Computed values

1. Al2Zr [P6/mmm, No. 191]: HSE06 (remark: without LO-TO splitting) highest optical phonon frequency at Γ 412 cm^-1
2. SnAuBa [P63/mmc, No. 194]: HSEsol (remark: without LO-TO splitting) highest optical phonon frequency at Γ 156 cm^-1